First-principles data

Formula, Space group, System, Method, Remark, Result
AlTaTi, No. 194, "(10-10)-oriented surface, 15.8 Å thin film", DFT (r2SCAN), -, density of states within about 0.2 eV of the Fermi level 0.616 states/eV per atom
Mg5Pd4Sn, No. 123, "(110)-oriented surface, 4.4 Å thin film", r²SCAN+D3(BJ)-ATM, -, density of states within about 0.2 eV of the Fermi level 0.340 states/eV per atom
AuIrSr4, No. 123, -, DFT (r2SCAN), -, density of states within about 0.2 eV of the Fermi level 0.209 states/eV per atom
Ag7Al, No. 139, "(100)-oriented surface, 8.1 Å thin film", HSEsol, -, density of states within about 0.2 eV of the Fermi level 0.306 states/eV per atom
alpha-HgNa, -, "(001)-oriented surface, 5.1 Å thin film", DFT-LDA, -, density of states within about 0.2 eV of the Fermi level 0.386 states/eV per atom
AuInYb, No. 189, "(10-10)-oriented surface, 20.2 Å thin film", DFT (PBEsol), doubtful, density of states within about 0.2 eV of the Fermi level 1.854 states/eV per atom
In3NSb2, No. 119, "(100)-oriented surface, 8.4 Å thin film", DFT (PBEsol), -, density of states within about 0.2 eV of the Fermi level 0.180 states/eV per atom
La2PdRh2, No. 127, "(101)-oriented surface, 12.0 Å thin film", DFT (r2SCAN), -, density of states within about 0.2 eV of the Fermi level 0.372 states/eV per atom
AgSb5Sn4, No. 139, "(110)-oriented surface, 12.0 Å thin film", DFT (PBEsol), doubtful, density of states within about 0.2 eV of the Fermi level 0.457 states/eV per atom
Ag2Ba4Pt, No. 12, "(110)-oriented surface, 4.5 Å thin film", SG4, -, density of states within about 0.2 eV of the Fermi level 0.835 states/eV per atom
GaNi4Ta, No. 12, "(100)-oriented surface, 6.4 Å thin film", r²SCAN+rVV10, -, density of states within about 0.2 eV of the Fermi level 0.610 states/eV per atom
HfMoSi, No. 189, "(10-10)-oriented surface, 12.1 Å thin film", TASK, -, density of states within about 0.2 eV of the Fermi level 0.645 states/eV per atom
CaCoNiSi2, No. 119, "(100)-oriented surface, 7.7 Å thin film", r²SCAN+rVV10, "doubtful: the cells may differ in a second way, such as a distortion that only some of them made, so their differences needn't come from the stated change", density of states within about 0.2 eV of the Fermi level 0.646 states/eV per atom
Zr3Pt3ZnAl2, Amm2, -, hybrid DFT (HSE06), -, density of states within about 0.2 eV of the Fermi level 0.379 states/eV per atom
Al3CoCuNi, No. 99, "(110)-oriented surface, 6.1 Å thin film", DFT-LDA, -, density of states within about 0.2 eV of the Fermi level 0.598 states/eV per atom; spin polarisation near the Fermi level -14.68 %
Ti5InBi2, I4/mcm, "(101) surface, 12.0 Å film", DFT (r2SCAN), -, density of states within about 0.2 eV of the Fermi level 1.105 states/eV per atom
Hf2Ni2Au, P4/mbm, "(100) surface, 10.4 Å film", DFT (r2SCAN), -, density of states within about 0.2 eV of the Fermi level 0.583 states/eV per atom
C3Nb2Ti2, No. 12, "(001)-oriented surface, 15.8 Å thin film", r²SCAN+SOC, -, density of states within about 0.2 eV of the Fermi level 0.520 states/eV per atom
Ni2Sn3, -, "film with its surfaces parallel to the (0001) planes, approximately 11 Å thick, with Au on the outermost Ni sites", DFT (PBEsol), -, density of states within about 0.2 eV of the Fermi level 0.595 states/eV per atom
AgAl2Zr2, No. 127, "(100)-oriented surface, 9.9 Å thin film", DFT (PBEsol), -, density of states within about 0.2 eV of the Fermi level 0.792 states/eV per atom
PdTa2, No. 69, "(010)-oriented surface, 12.8 Å thin film", r²SCAN+SOC, -, density of states within about 0.2 eV of the Fermi level 0.822 states/eV per atom
AgIn2Ni2, No. 156, "(11-20)-oriented surface, 4.3 Å thin film", DFT (PBEsol), doubtful, density of states within about 0.2 eV of the Fermi level 0.717 states/eV per atom
CuSc2Se, No. 63, "(010)-oriented surface, 10.5 Å thin film", hybrid DFT (HSE06), -, density of states within about 0.2 eV of the Fermi level 0.425 states/eV per atom
Pd7CuAs2, I4/mmm, "(100) surface, 7.9 Å film", optB88-vdW, -, density of states within about 0.2 eV of the Fermi level 0.568 states/eV per atom
Pt5Rh4Zn, No. 123, "(101)-oriented surface, 8.1 Å thin film", DFT (r2SCAN), -, density of states within about 0.2 eV of the Fermi level 1.447 states/eV per atom
Nb2O6Ta, No. 136, "(001)-oriented surface, 8.7 Å thin film", DFT (r2SCAN), -, density of states within about 0.2 eV of the Fermi level 0.410 states/eV per atom
CuGaY4Zn2, No. 166, "(11-20)-oriented surface, 12.4 Å thin film", HSE03, -, density of states within about 0.2 eV of the Fermi level 0.707 states/eV per atom
ErAu2In, Fm-3m, -, hybrid DFT (HSE06), -, density of states within about 0.2 eV of the Fermi level 1.900 states/eV per atom; spin polarisation near the Fermi level -80.27 %; largest spin moment on one atom 2.812 μB
Ca2PtP, -, "(010) film, about 9 Å thick (on the ordered crystal's own axes)", DFT-LDA, -, density of states within about 0.2 eV of the Fermi level 0.529 states/eV per atom
AgIrMoW, No. 25, "(010)-oriented surface, 6.7 Å thin film", DFT (PBEsol), -, density of states within about 0.2 eV of the Fermi level 0.731 states/eV per atom
Ag4In5, No. 12, "(100)-oriented surface, 15.0 Å thin film", DFT (r2SCAN), doubtful, density of states within about 0.2 eV of the Fermi level 0.339 states/eV per atom
Cu4GaY5, No. 123, "(110)-oriented surface, 7.3 Å thin film", r²SCAN+D3(BJ), -, density of states within about 0.2 eV of the Fermi level 0.788 states/eV per atom